Calculated properties

Crystal & Space group & System & Theory & Remark & Result \\
\hline
zinc-blende ZnTe & - & Ru$_{Zn}$ & r²SCAN+rVV10 & - & Bader charge on Ru for defect charge state q = +2 0.14 e; Bader charge on Ru for defect charge state q = +1 0.15 e; Bader charge on Ru for defect charge state q = 0 0.14 e; Bader charge on Ru for defect charge state q = -1 0.08 e \\
low quartz (SiO$_2$) & - & As$_{Si}$–C$_{Si}$, in the q = +1 charge state & r2SCAN & such values missed their lab check & Si 2p binding energy shift relative to defect-free bulk in the initial-state approximation (single atom 3.2 Å from the defect centre) 1.41 eV; O 1s binding energy shift relative to defect-free bulk in the initial-state approximation (single atom 3.3 Å from the defect centre) 1.50 eV; Si 2p binding energy shift relative to defect-free bulk in the initial-state approximation (single atom 3.5 Å from the defect centre) 1.48 eV; Si 2p binding energy shift relative to defect-free bulk in the initial-state approximation (single atom 3.6 Å from the defect centre) 0.87 eV; Si 2p binding energy shift relative to defect-free bulk in the initial-state approximation (single atom 3.9 Å from the defect centre) 1.43 eV; Si 2p binding energy shift relative to defect-free bulk in the initial-state approximation (single atom 4.0 Å from the defect centre) 0.85 eV \\
the gas-phase reaction Zr(OMe)4(NCMe) → Zr(OMe)4 + MeCN & - & NCMe: acetonitrile & PBE0-D3(BJ) & - & length of the Zr-N bond to the dissociating ligand before dissociation 2.524 Å; total Wiberg-Mayer bond order to the leaving ligand 0.22; compliance-based force constant of the bond that breaks 33 N/m; net charge on the dissociating ligand in the undissociated reactant from Bader analysis 0.03 e; D$_e$ to unrelaxed fragments 55 kJ/mol \\
gas-phase reaction AlCl2(OAc) → AlCl2 + OAc & - & - & ωB97M-V//PBE0-D3(BJ) & not checked against measurements & bond dissociation enthalpy at 298 K 587.1 kJ/mol; Gibbs free energy of reaction at 298 K and 1 bar 530 kJ/mol; Gibbs free energy of reaction at 500 K and 1 bar 490 kJ/mol; Gibbs free energy of reaction at 700 K and 1 bar 451 kJ/mol \\
loss of one F atom from adsorbed MoOF to the Mo(111) surface, leaving MoO* and F* & - & - & rev-vdW-DF2 & - & breaking Mo-F bond distance at the TS 3.03 Å; absolute value of the transition-state imaginary frequency, frozen slab 47 cm-1; total net Bader charge of the adsorbed species in the TS geometry -1.16 e; change in forward activation energy on including zero-point energy -0.01 eV \\
a free-standing (110) film of 8 cation layers cut from monoclinic (P21/c) HfO2 & - & with 1 HF taken up on each face per 38 Å² cell & one-shot HSE06 on r²SCAN+rVV10 orbitals and geometries & not checked against measurements; sensitive to the arrangement of H; the k-mesh can miss a band edge & electron affinity from the bulk CBM, averaged over both surfaces 2.73 eV \\
Te_S in free-standing monolayer 1T-PtS$_2$ & - & - & HSE06 & - & favoured charge state q for E$_F$ in the middle of the gap 0.00 e; single stable charge state 0.00 e \\
rutile TiO$_2$ with 2 Ti replaced by Ga and 1 oxygen vacancy in a supercell of 8 formula units & - & (110) film with in-plane lattice fixed to IrO$_2$, most favorable arrangement found, P1 symmetry, a ≤ b in the ideal rutile frame & PBEsol & not checked against measurements; for one orientation of the dopants & lattice constant a 4.472 Å; lattice constant b 4.493 Å; unit-cell edge length c 3.155 Å; volume per formula unit 31.67 Å3; maximum absolute deviation of the lattice angles α, β, γ from 90° 2.2 degrees \\
In-Ga-Zn oxide (amorphous, 3:2:1 metal atomic ratio) & - & O atom (bonded to 3 In and 1 Ga; 3.97 Å from the defect) at interstitial H (charge +1; as a hydroxyl; nearest metals Zn at 2.4 Å, Ga at 2.5 Å, In at 2.6 Å, In at 2.9 Å and Ga at 3.0 Å) & HSE06 on r²SCAN geometries & such values missed their lab check; a learned potential made the glass & nuclear quadrupole coupling constant C_Q of ¹⁷O -1.68 MHz \\
tetragonal (P42/nmc) ZrO2 with La on 6.25% of the cation sites, Si on 3.12% of the cation sites and compensating vacancies on 1.56% of the O sites & - & stress-free, one quasi-random Zr29La2SiO63 cell & r²SCAN+rVV10 & not checked against measurements & smallest pseudocubic lattice constant 5.120 Å; b$_{pc}$ (a$_{pc}$ ≤ b$_{pc}$ ≤ c$_{pc}$) 5.120 Å; longest pseudocubic lattice parameter 5.195 Å \\
wurtzite GaN & P6$_3$mc, No. 186 & scandium–vacancy pair moving on the gallium sublattice, path: the lowest for long-range travel within one plane, charge -3 & HSE06 & a rival form or path lies close; not checked against measurements & lowest principal value of the migration dipole tensor, P$_{saddle}$ − ⟨P$_{ground}$⟩ with the ground state averaged over its orientations (positive when it dilates the lattice) -12.9 eV; ΔP$_2$ (ΔP$_1$ ≤ ΔP$_2$ ≤ ΔP$_3$), principal values of the saddle-point elastic dipole minus the orientation-averaged ground-state dipole, positive = expansive -0.2 eV; ΔP$_{max}$, largest principal elastic dipole of the transition state after subtracting the orientation-averaged ground-state dipole (positive for dilatation of the crystal) 4.8 eV \\
amorphous In-Ga-Zn oxide (In:Ga:Zn = 1:3:6) & - & O atom (bonded to 1 Ga and 3 Zn; 3.55 Å from the defect) at interstitial H (charge -1; as H on metal; nearest metals Ga at 1.6 Å, Ga at 2.3 Å, Zn at 2.6 Å, Zn at 3.1 Å and Zn at 3.3 Å) & r2SCAN & not checked against measurements; a learned potential made the glass; usually not the lowest form at this charge; without the cell's charged background, about 0.2 eV higher per unit of positive charge; with the core hole its sign may differ & initial-state O 1s core-level shift (CLS) from the mean O binding energy in the defect-free film 0.02 eV; O 1s BE shift (initial state only, same atom, defective minus pristine) -0.09 eV \\
Ge & Fd-3m, No. 227 & Ga_Ge at the ESF on the (111) plane, net charge -1, measured from its energy on the bulk site & PBEsol on rescaled r²SCAN geometries (VASP) & not checked against measurements & E$_{site}$ at d = 1.2 Å from the fault center (cubic layer) 0.019 eV; E$_{seg}$ (hexagonal stacking, 2.0 Å from the fault midplane) 0.020 eV; E$_{seg}$ (hexagonal stacking, 4.5 Å from the fault midplane) 0.015 eV \\
clean Cu(111) & - & FC6H4NH2 adsorbed, 0.88 nm² surface unit cell & r²SCAN+rVV10 & - & non-dissociative adsorption energy (negative if bound) -1.18 eV \\
bulk GaAs (F-43m) in which 1.56% of the gallium sites are occupied by carbon (impurity density 3.4×10²⁰ cm⁻³) & - & periodically repeated neutral dopants, lattice constants fixed at the undoped r2SCAN values, no SOC & LAK on r²SCAN geometries & not checked against measurements; one dopant per cell can't show mixed charge states & ratio of free-carrier concentration in the host bands to dopant concentration 0.00 \\
N$_2$O-adsorbed hydroxylated bixbyite In$_2$O$_3$ (111) surface, 3.4 bridging OH groups/nm² & - & not dissociated, surface concentration 0.56E14 cm-2 & rev-vdW-DF2//r²SCAN+rVV10 & not checked against measurements & adsorption energy (negative if bound) -0.29 eV \\
β-phase ZrF$_4$(100) & - & reaction Zr(PMe3)* + 4 F* → Zr vacancy + ZrF4(PMe3)(g) at a top Zr atom (originally bonded to 6 F), surface unit cell of 1.54 nm² & r²SCAN+rVV10 & not checked against measurements & desorption energy of the etching product 4.21 eV \\
P21/c ZrO$_2$ with 3.12% of the cations replaced by Y and 3.12% by Nb & - & fully relaxed Zr$_{30}$YNbO$_{64}$ supercell, one special quasi-random structure & r²SCAN+rVV10 & - & crystallographic density 5.835 g cm⁻³; effective polar vibrational mode frequency 345 cm-1 \\
clean W(110) & - & HfCl4 adsorbed on a full inhibitor layer of (dimethylamino)trimethylsilane (bound by SiMe3(NMe2) → SiC5H14N* + ½ H2; 2.0 per nm²), 1.48 nm² surface unit cell & transition-state theory on optB88-vdW//r²SCAN+rVV10 & not checked against measurements; it binds more strongly between the inhibitors; with estimated vibrations & decadic logarithm of the molecular desorption rate constant in s⁻¹ at 150 °C 11.6; decadic logarithm of the molecular desorption rate constant in s⁻¹ at 250 °C 12.6 \\
InP3 & R-3m & r2SCAN structure & r2SCAN & - & product of bulk resistivity and electron mean free path for current along a, with constant mean free path 91.3 ×10⁻¹⁶ Ω m²; (ρ₀λ)_c, constant mean free path 88.7 ×10⁻¹⁶ Ω m²; resistivity-mean free path product ρλ in the constant-λ approximation (from the orientationally averaged conductivity) 90.4 ×10⁻¹⁶ Ω m² \\
clean Au(111) & - & ordered monolayer of the alkyne C10H18 (R-C≡CH → RCC* + ½ H2, R = octyl), grafting density 4.58 molecules/nm², 1 per simulation cell & rev-vdW-DF2 & this kind of calculation missed its lab check; without the herringbone reconstruction & ML thickness (top atom of uncoated substrate to top atom of film, leaving out H) 10.3 Å \\
gas-phase reaction Ge(OiPr)4 → GeH(OiPr)3 + Me2CO & - & - & r²SCAN-D4//PBE0-D3(BJ) & not checked against measurements & ΔH‡_298K for a single step 217.8 kJ/mol \\
amorphous HfO2 on amorphous InGa3Zn2O8 & - & O atom (bonded to 2 Ga at 1.86 to 1.98 Å and 1 In at 2.22 Å; 2.5 Å from the defect's centre; 2.4 Å into the amorphous InGa3Zn2O8 from the interface) at an O vacancy (charge +2; 2.5 Å into the amorphous InGa3Zn2O8 from the interface) in a stack & HSE06 & one small model of the interface; includes a wider rearrangement of the stack & IAO atomic charge of oxygen in the electronic ground state -0.84 e \\
Si at a Ru site of the [-111] Σ7 (321) symmetric tilt grain boundary in RuAl with the CsCl structure & - & one segregated atom for every 1.00 nm² of boundary & RPBE & not checked against measurements & free-surface minus interface segregation energy per solute atom (Rice-Wang, negative = embrittling), with the most stable site on either fracture surface -1.52 eV \\